Calculated properties

r2SCAN+rVV10 gives tetragonal C8F8 (I4_1/a, no. 88) a shear modulus of 5 GPa and a Young's modulus of 13 GPa.
r²SCAN gives monoclinic MnCo3B4 (Pm, no. 6) a formation energy of -0.28 eV per atom.
r²SCAN gives a (111)-oriented surface of tetragonal Sc2Ni2Sn (P4/mbm, no. 127) (treated as non-magnetic) a surface energy of 1.45 J/m².
HSE06 predicts that tetragonal Rb2ZnSnS4 (I-4, no. 82) has a magnetic moment of 0.00 μB per atom.